With optB88-vdW//rev-vdW-DF2, we obtain for NH/Ni2Al3(10-11) adlayer system with Al termination (surface cell area 1.21 nm²) (remark: not checked against measurements; the surface itself rearranges; lies above a mixture of thinner and denser layers in rev-vdW-DF2) an E_f per adsorbate at 11.6 nm⁻² (average, referenced to NH3(g) and H2(g)) of -1.02 eV.
Calculations on an adlayer of C2H5 on Al-terminated D023-ZrAl3(110) (surface cell area 1.47 nm²) with RPBE//rev-vdW-DF2 (remark: not checked against measurements; the surface itself rearranges; may be far too high, as forms that rebuild the surface were set aside) yield an E_f per adsorbate at 7.5 nm⁻² (average, referenced to CH4(g) and H2(g)) of 2.14 eV.
With rev-vdW-DF2, we obtain for Ir(100) slab with a CH adsorbate layer (surface cell area 1.19 nm²) an E_f per adsorbate at 10.1 nm⁻² (average, referenced to CH4(g) and H2(g)) of 0.70 eV, an E_f per adsorbate at 11.8 nm⁻² (average, referenced to CH4(g) and H2(g)) of 0.88 eV and an E_f per adsorbate at 13.4 nm⁻² (average, referenced to CH4(g) and H2(g)) of 1.04 eV.
Calculations on NH* on Al/Cu-terminated η2-CuAl(001) (b < c < a) (surface cell area 1.23 nm²) with rev-vdW-DF2 (remark: not checked against measurements) yield an E_f per adsorbate at 0.8 nm⁻² (average, referenced to NH3(g) and H2(g)) of -0.30 eV.